{"formula": "MoCu2", "sg": "I4/mmm", "xc": "DFT-r2SCAN", "atomic volume [Å³ per atom]": 12.9}
{"formula": "Cs2CaMgAs2", "sg": "P-4m2", "xc": "DFT-r2SCAN", "density ρ [g cm⁻³]": 3.912, "nearest-neighbor distance averaged over all atoms [Å]": 3.184, "lattice parameter a [Å]": 4.903, "lattice constant c [Å]": 8.477, "average of the 14 shortest interatomic distances from the Cs site [Å]": 4.012}
{"formula": "LiAgAl2Te4", "sg": "#82", "xc": "MS2", "remark": "doubtful: it includes the strain energy of another functional's geometry", "enthalpy of formation [eV atom⁻¹]": -0.57}
{"formula": "In5As3Sb2", "sg": "#119", "xc": "PET-OMAD-S+D3(BJ) (machine-learned potential)", "remark": "without LO-TO splitting", "top zone-centre optical mode [1/cm]": 216}
{"formula": "TiWCAs", "sg": "#187", "xc": "DFT-HSE06", "enthalpy of formation [eV atom⁻¹]": -0.54}
{"formula": "WTeO6", "sg": "#148", "xc": "DFT (LDA)", "static relative permittivity": 33.1}
{"formula": "Ga6P2AsSb3", "sg": "P3m1", "case": "+3.6% uniaxial strain along [0001], other dimensions held", "xc": "DFT (LDA)", "calculated band gap [eV]": 0.00}
{"formula": "Sr2PtH4", "sg": "#139", "case": "biaxial ε∥ = +2%, (001) plane", "xc": "DFT-HSE06", "calculated band gap [eV]": 1.46}